Task: estimate the ωB97M-V//PBE0-D3(BJ) result for the gas-phase reaction SiF3(NEt2) → SiF3 + NEt2 (remark: not checked against measurements).
Answer: DH_298 (bond dissociation enthalpy) 442.8 kJ mol⁻¹, ΔG_rxn at 298 K and 1 bar 389 kJ mol⁻¹, ΔG_rxn at 500 K and 1 bar 351 kJ mol⁻¹ and ΔG_rxn at 700 K and 1 bar 314 kJ mol⁻¹

Q: What does r2SCAN give for an In atom (bonded to 5 O at 2.05 to 2.20 Å) in amorphous InGaZnO4 of low density (5.24 g/cm³) (defect-free, quenched sample 4) (remark: such values missed their lab check, which had only other elements; a learned potential made the glass)?
A: The C_Q (e²qQ/h) of ¹¹⁵In is -155 MHz and the EFG asymmetry parameter η is 0.82.

Task: estimate the r2SCAN result for an O atom (bonded to 1 In and 2 Ga; to 2 In and 2 Ga without the defect; 2.22 Å from the defect) at interstitial H (charge -1; as a hydroxyl; nearest metals Ga at 2.4 Å, In at 2.6 Å, In at 2.7 Å, Ga at 2.8 Å and Ga at 2.9 Å) in non-crystalline In-Ga oxide of metal composition In:Ga = 1:1 (remark: such values missed their lab check; a learned potential made the glass; the structure isn't a minimum in HSE06; metals trap two of the electrons, and in HSE06 such forms are almost never as stable as charge +1; includes a lasting rearrangement of the glass).
Answer: C_Q(¹⁷O) -2.35 MHz and EFG asymmetry parameter η 0.72

Task: estimate the B3LYP-D4/C-PCM result for the third intermediate in the aqueous cleavage of the Si-N bond of Si(NH2)F2-NHSiH3 (a cluster model of silicon nitride) by acid hydrolysis with H3O⁺ (3 further explicit waters, etchant at 1 mol/L, associative path; at this point: adduct).
Answer: length of the Si–N bond to the leaving group 1.909 Å, silicon–oxygen distance in the new bond 1.624 Å and bond angle between the newly attached and departing groups 96 deg

Task: estimate the RPBE on r2SCAN geometries result for Cu migration by the interstitial mechanism in Ti5Si3 (P63/mcm) (remark: not checked against measurements).
Answer: migration energy along [001] 0.26 eV, barrier to long-range 3D migration 2.58 eV and highest saddle-point energy along the Cu diffusion path relative to bulk Cu 1.57 eV

Task: estimate the r2SCAN+rVV10 result for one NH3 molecule in Si40C44H60 model of a-SiC:H at 42 at% H (most stable site in a single supercell, center 2.15 Å from the nearest unperturbed host atom, shortest guest–host distance d(H–H) = 1.98 Å, static) (remark: the glass is a bond-switching model).
Answer: highest harmonic normal-mode frequency of the gas species with the glass network fixed 3590 cm⁻¹, 2nd highest harmonic normal-mode frequency of the gas species with the glass network fixed 3560 cm⁻¹, 3rd highest harmonic vibrational wavenumber of the guest in the rigid glass 3440 cm⁻¹, 4th highest harmonic frequency of the guest (host atoms fixed) 1630 cm⁻¹, 5th highest harmonic frequency of the guest (host atoms fixed) 1620 cm⁻¹ and 6th highest harmonic frequency of the guest (host atoms fixed) 1080 cm⁻¹

Q: What does r2SCAN give for interstitial B at the Σ11 (113)[1-10] symmetric tilt grain boundary in fluorite NiSi2 (1 solute atom per 0.72 nm²) (remark: not checked against measurements)?
A: The minimum segregation energy over all sites, referenced to an interstitial site in bulk NiSi2 (negative = attractive) is -3.19 eV.

Q: What does LAK on r2SCAN geometries give for an O atom (bonded to 3 In and 1 Ga; 3.91 Å from the defect) at an O vacancy (charge +2; the missing O was bonded to 4 In; nearest metals In at 2.3 Å, In at 2.3 Å, In at 2.5 Å, In at 3.0 Å and In at 3.2 Å) in non-crystalline In-Ga oxide of metal composition In:Ga = 3:1 (remark: such values missed their lab check; a learned potential made the glass; includes a lasting rearrangement of the glass)?
A: The C_Q(¹⁷O) is 2.22 MHz.

Task: estimate the RPBE//r2SCAN+rVV10 result for the reaction O(surface) + F2(g) → 2 F(surface) + 1/2 O2(g) on initially bare amorphous Al2O3, after replacing 0.9 O per nm² by 2 F each (1.11 nm² cell) (remark: not checked against measurements; a rebuilt layer, which a real surface needn't reach; one patch of a glass that a learned potential made; the slab may be too thin).
Answer: mean reaction energy between zero coverage and this coverage -5.44 eV

Q: What does r2SCAN+rVV10//rev-vdW-DF2 give for the reaction TiI4(gas) + 6 SiH2I2(gas) ⟶ TiSi2(solid) + 4 SiI4(gas) + 6 H2(gas) (remark: this method missed its lab check, putting depositions too far uphill)?
A: The ZPE-uncorrected reaction energy (electronic energies only) is 0.14 eV, the ΔG_rxn (200 °C, each gas at 1 bar) is -0.86 eV, the ΔG_rxn (300 °C, each gas at 1 bar) is -1.03 eV and the ΔG_rxn (400 °C, each gas at 1 bar) is -1.21 eV.

Q: What does r2SCAN+rVV10 give for an isolated slab with 2 metal-atom layers built from bulk P42/nmc HfO2 in the (110) orientation (symmetry-restricted bare slab, Miller indices for a 3.6 × 3.6 × 5.2 Å cell) (remark: not checked against measurements; keeps its phase only while its symmetry is held)?
A: The layer-averaged bond length for cation layer 1 (layer 1 outermost, both faces averaged) is 2.052 Å.

Q: What does RPBE//rev-vdW-DF2 give for the reaction Rh(Me-amd)(CO)2* → Rh(CO)2* + Me-amd* on Rh(111) (Me-amd: N,N'-dimethylacetamidinate) (remark: this method puts whole depositions too far uphill)?
A: The ΔrE for separately adsorbed species is -0.31 eV.